Simulation summary

Formula; Case; Method; Remark; BE(O 1s) relative to E_vac of the surface prior to adsorption (single-line experimental calibration) [eV]; ΔEB(O 1s) relative to the substrate line [eV]; O 1s initial-state shift vs. the substrate line [eV]; ΔBE_final(O 1s) vs. substrate peak [eV]
dried amorphous SiO2, with strained, exposed Si and 1.4 free OH per nm²; "surface O atom (bonded to 2 Si, and to Hf of the adsorbate; 2.4 Å below the adsorbate-free surface's top heavy atom) beside reacted Hf(OMe)4 (split into C3H9HfO3 (on O and Si) and CH3O (on Si)), coverage 0.69 per nm²"; r2SCAN ΔSCF on r2SCAN+rVV10 geometries; "its lab check passed, but had no case like this; one small patch, and a learned potential made the glass; the surface is metastable, as it has a lower form; other products may be lower"; 538.48; 0.31; 0.73; -0.42